DFT results

Cs2Pd3PtSe6 (R-3m), temperature: 300, carriers: electrons, doping: 19 by r²SCAN → AMSET peak σS² along the most favourable axis divided by σS² along the least favourable axis at equal n-type doping and 300 K 2.9, peak dimensionless figure of merit for electron carriers at 300 K with an assumed phonon thermal conductivity κ_ph 1.06, conduction-band deformation potential 1.1 eV, optical dielectric constant (AMSET input) 8.7